DFT results

Crystal; Case; Functional; Remark; Result
the aqueous equilibrium [TeO(OH)2(H2O)] + C4H6O6 ⇌ [Te(C4H4O6)(OH)2] + 2 H2O; ligand, in any protonation state: L-tartrate; r²SCAN-D4/SMD//B3LYP-D4 with no outer waters; not checked against measurements, and ωB97M-V/SMD's mean absolute error on binding constants is 9.3 log units; log K_eq at 25 °C 7.0
equilibrium [TaO(OH)₄(H₂O)]⁻ + C₇H₆O₃ ⇌ [TaO(C₇H₄O₃)(OH)₂(H₂O)]⁻ + 2 H₂O in aqueous solution; ligand, in any protonation state: salicylate; r²SCAN-D4/SMD//B3LYP-D4 with no outer waters; not checked against measurements, and ωB97M-V/SMD's mean absolute error on binding constants is 9.3 log units; log K_eq at 25 °C 9.3
[WO₃(C₂H₄NO₂)(OH)]2- + C₂H₅NO₂ = [WO₃(C₂H₄NO₂)₂]2- + H₂O (aqueous); ligand, in any protonation state: glycinate; PBE0-D3(BJ)/SMD//B3LYP-D4 with 12 explicit outer waters; not checked against measurements, and ωB97M-V/SMD's mean absolute error on binding constants is 2.5 log units; log K_eq at 25 °C -0.7
aqueous equilibrium [WO₃(OH)]⁻ + C₉H₇NO ⇌ [WO₂(C₉H₆NO)(OH)₂]⁻; ligand, in any protonation state: 8-hydroxyquinolinate; ωB97M-V/SMD//B3LYP-D4 with 12 explicit outer waters; not checked against measurements, and ωB97M-V/SMD's mean absolute error on binding constants is 2.5 log units; "log K_eq at 25 °C 9.1; standard Gibbs energy of reaction (Δ_rG°) at 25 °C -51.8 kJ/mol"
[TiO(OH)₄]2- + C₆H₅NO₂ = [TiO(C₆H₄NO₂)(OH)₃]2- + H₂O (aqueous); ligand, in any protonation state: picolinate; ωB97M-V/C-PCM//B3LYP-D4 with no outer waters; not checked against measurements, and ωB97M-V/SMD's mean absolute error on binding constants is 9.3 log units; log K_eq at 25 °C 11.7
aqueous 1:1 reaction between [Sn(OH)₆]²⁻ and neutral C₆H₈O₇ yielding [Sn(C₆H₅O₇)(OH)₃]²⁻ with loss of 3 H₂O; ligand, in any protonation state: citrate; PBE0-D3(BJ)/SMD//B3LYP-D4 with 12 explicit outer waters; not checked against measurements, and ωB97M-V/SMD's mean absolute error on binding constants is 2.5 log units; log K_eq at 25 °C 17.3
[Hf(OH)₆]2- + C₉H₇NO = [Hf(C₉H₆NO)(OH)₅]2- + H₂O (aqueous); ligand, in any protonation state: 8-hydroxyquinolinate; PBE0-D3(BJ)/SMD//B3LYP-D4 with no outer waters; not checked against measurements, and ωB97M-V/SMD's mean absolute error on binding constants is 9.3 log units; log K_eq at 25 °C 1.5
[SiO₂(OH)₂]2- + C₉H₇NO = [SiO₂(C₉H₆NO)(OH)]2- + H₂O (aqueous); ligand, in any protonation state: 8-hydroxyquinolinate; PBE0-D3(BJ)/SMD//B3LYP-D4 with no outer waters; not checked against measurements, and ωB97M-V/SMD's mean absolute error on binding constants is 9.3 log units; log K_eq at 25 °C -2.6
conversion of [Zr(OH)₄(H₂O)₂] to [Zr(C₈H₄O₄)(OH)₂(H₂O)₃] in water with uptake of C₈H₆O₄ and release of H₂O; ligand, in any protonation state: phthalate; ωB97M-V/SMD//B3LYP-D4 with 12 explicit outer waters; not checked against measurements, and ωB97M-V/SMD's mean absolute error on binding constants is 2.5 log units; "log K_eq at 25 °C 9.3; standard Gibbs energy of reaction (Δ_rG°) at 25 °C -53.2 kJ/mol"
conversion of [TiO(H₂O)₅]²⁺ to [TiO(C₂H₆O₂)(H₂O)₃]²⁺ in water with uptake of one C₂H₆O₂ and loss of 2 H₂O; ligand, in any protonation state: ethylene glycol; PBE0-D3(BJ)/SMD//B3LYP-D4 with no outer waters; not checked against measurements, and ωB97M-V/SMD's mean absolute error on binding constants is 9.3 log units; log K_eq at 25 °C 1.1